Calculated properties

Pb on the In site (PbIn) (site 2 of 4) in trigonal ordered In0.5Ga0.375Al0.125N in #156 (substituted fraction x = 1/12) was studied in LDA (remark: doubtful: it includes the strain energy of another functional's geometry), where its substitution energy equals 1.91 eV.